First-principles data

At the r2SCAN+rVV10 level, C6H10CdCl4N2 (space group P2_1/c) shows a field gradient Vzz (N) of 2.45 ×10²¹ V/m², a field gradient's asymmetry (N) of 0.05, a quadrupole coupling size (N) of 1.21 MHz, a highest NQR line (N) of 0.924 MHz, a field gradient Vzz (Cd) of -6.78 ×10²¹ V/m² and a field gradient's asymmetry (Cd) of 0.17.